{"compound": "Mg2 Rh1 Sr1", "space_group": "Cmcm, orthorhombic", "system": "Li_Mg, substituted fraction x = 1/16", "method": "SG4", "density of states within about 0.4 eV of the Fermi level [states/eV per atom]": 0.508}
{"compound": "Bi3SbTe2", "space_group": "C2/c", "method": "vdW-DF-cx", "density of states within about 0.4 eV of the Fermi level [states/eV per atom]": 0.581}
{"compound": "copper molybdate-III", "space_group": "P-1, triclinic", "method": "PBEsol", "remark": "not the ground state; doubtful: the moment doesn't fit the electron count, so bands are partly filled on this k-mesh", "density of states within about 0.4 eV of the Fermi level [states/eV per atom]": 0.229, "spin polarisation near the Fermi level [%]": -15.22, "largest spin moment on one atom [μB]": 0.539}
{"compound": "La3 N3 Ni2 P1 Sb1", "space_group": "Cmcm, orthorhombic", "method": "PBEsol", "density of states within about 0.4 eV of the Fermi level [states/eV per atom]": 0.335, "energy of mixing from La3Ni2N3P2 and La3Ni2N3Sb2 in the I4/mmm structure [meV/atom]": 19.01}
{"compound": "C1 S1 Sc4 Te1", "space_group": "Imma, orthorhombic", "method": "mTASK", "density of states within about 0.4 eV of the Fermi level [states/eV per atom]": 0.533}
{"compound": "B6 Ti5", "space_group": "Cmmm, orthorhombic", "system": "Ta_Ti (site 3 of 3), substituted fraction x = 1/20", "method": "r2SCAN", "remark": "doubtful: the average over energy may be far from the value at the Fermi level itself, and can even change the other way", "density of states within about 0.4 eV of the Fermi level [states/eV per atom]": 0.405}
{"compound": "Ge1 Hf2 Sb1", "space_group": "R3m, rhombohedral", "method": "r2SCAN", "density of states within about 0.4 eV of the Fermi level [states/eV per atom]": 0.467}
{"compound": "titanium monosulfide", "space_group": "P-6m2, hexagonal", "system": "Cu_Ti, substituted fraction x = 1/18", "method": "HISS", "density of states within about 0.4 eV of the Fermi level [states/eV per atom]": 0.224}
{"compound": "Ag2 Al2 Zn3", "space_group": "C2/m, monoclinic", "system": "Cd_Al, substituted fraction x = 1/8", "method": "r²SCAN+D4", "density of states within about 0.4 eV of the Fermi level [states/eV per atom]": 0.298}
{"compound": "Ir2 La2 Ni1", "space_group": "C2/m, monoclinic", "system": "Co_Ir, substituted fraction x = 1/12", "method": "BEEF-vdW", "density of states within about 0.4 eV of the Fermi level [states/eV per atom]": 0.702}
{"compound": "C3 N2 Zr6", "space_group": "C2/m, monoclinic", "system": "neutral v_C (site 1 of 2), 33 atoms per supercell", "method": "PBEsol", "density of states within about 0.4 eV of the Fermi level [states/eV per atom]": 0.373}
{"compound": "Mg3AuZn8", "space_group": "R3m", "method": "HISS", "density of states within about 0.4 eV of the Fermi level [states/eV per atom]": 0.209}
{"compound": "Ca3Mg8La", "space_group": "R3m", "system": "neutral Ca interstitial, 48-atom cell", "method": "r2SCAN", "density of states within about 0.4 eV of the Fermi level [states/eV per atom]": 0.659}
{"compound": "CdI2-type zirconium ditelluride", "method": "LAK", "density of states within about 0.4 eV of the Fermi level [states/eV per atom]": 0.249}
{"compound": "cobalt distannide", "space_group": "I4/mcm, tetragonal", "method": "HSE12s", "density of states within about 0.4 eV of the Fermi level [states/eV per atom]": 0.302}
{"compound": "Hf4 N8 Nb3 Ta1", "space_group": "Pm, monoclinic", "system": "neutral Ta_Nb (site 1 of 3), 32 atoms per supercell", "method": "PBEsol", "density of states within about 0.4 eV of the Fermi level [states/eV per atom]": 0.272}
{"compound": "Ga4Al2N3As2P", "space_group": "R3", "method": "WC", "density of states within about 0.4 eV of the Fermi level [states/eV per atom]": 0.114}
{"compound": "Ti3WAl2C2", "space_group": "P3m1", "system": "neutral C vacancy (next to 6 Ti), 32-atom cell", "method": "PBEsol", "density of states within about 0.4 eV of the Fermi level [states/eV per atom]": 0.484}
{"compound": "Hg1 Sb2", "space_group": "P-3m1, trigonal", "system": "neutral v_Hg, 27 atoms per supercell", "method": "BEEF-vdW", "remark": "doubtful", "density of states within about 0.4 eV of the Fermi level [states/eV per atom]": 0.310}
{"compound": "Ba1 Ni2 Si1", "space_group": "P6_3/mmc, hexagonal", "system": "neutral v_Si, 32 atoms per supercell", "method": "TM", "density of states within about 0.4 eV of the Fermi level [states/eV per atom]": 0.722}
{"compound": "Cr3Si-type trimolybdenum silicide", "system": "Li_Si, substituted fraction x = 1/8", "method": "r²SCAN+rVV10", "density of states within about 0.4 eV of the Fermi level [states/eV per atom]": 0.448}
{"compound": "YCoSn", "space_group": "Pnma", "method": "optPBE-vdW", "density of states within about 0.4 eV of the Fermi level [states/eV per atom]": 0.784}
{"compound": "Ni2 Si2 Zr1", "space_group": "I4/mmm, tetragonal", "method": "mTASK", "density of states within about 0.4 eV of the Fermi level [states/eV per atom]": 0.517}
{"compound": "Ir2 Si2 Sr1", "space_group": "I4/mmm, tetragonal", "system": "neutral v_Si, 45 atoms per supercell", "method": "LDA", "density of states within about 0.4 eV of the Fermi level [states/eV per atom]": 0.334}